First-principles data

At the r2SCAN meta-GGA level, Ni at the Mo/TiN coincidence phase boundary, (110) plane of Mo against the N-terminated (111) plane of TiN (solute replacing the most compressed Mo atom, one per 0.98 nm², 14:13 surface-cell coincidence, 0.8° rotation, strain on TiN 0.2% and -2.7%) (remark: not checked against measurements; an idealized interface, with no sites tried inside the TiN) shows a segregation energy from a substitutional site in bulk Mo (negative if bound) of 0.38 eV.
According to r2SCAN meta-GGA, Sb at the Σ7 (321)/[-111] symmetric tilt GB in bcc Mo (0.93 nm² per solute atom) (remark: this method missed its lab check) has a segregation energy from a substitutional site in bulk Mo (negative if bound) (most stable site) of -0.97 eV.
At the r2SCAN meta-GGA level, vanadium at the coincidence-lattice interface of molybdenum (110) with the (0001) face of β-phase Si3N4 (solute on an Mo site 3.2 Å from the interface, one per 1.05 nm², 15:2 cell match, 19.5° rotation, Si3N4 strain 3.6% and 1.5%) (remark: not checked against measurements; an idealized interface, with no sites tried inside the Si3N4) shows a segregation energy from a substitutional site in bulk Mo (negative if bound) of 0.03 eV.
According to GGA-PBEsol, interfacial Pd in the Mo(110)/Ta-TaN(0001) coincidence interface (Ta-terminated TaN, WC structure type) (solute coverage 1 atom per 1.05 nm², 15:14 coincidence cell, 0.4° rotation, TaN strained 1.4% and -0.7%) (remark: not checked against measurements; an idealized interface, with no sites tried inside the TaN) has a segregation energy from a substitutional site in bulk Mo (negative if bound) (most stable site) of -0.71 eV.
According to r2SCAN meta-GGA, Mn at the coincidence interface of Mo(110) with Ti(0001) (one solute atom per 1.05 nm², matched at 15:14 surface cells, rotated by 0.4°, Ti strained by 1.4% and -0.6%) (remark: not checked against measurements; an idealized interface, with no sites tried inside the Ti; the partner has distorted) has a segregation energy from a substitutional site in bulk Mo (negative if bound) (most stable site) of -1.00 eV.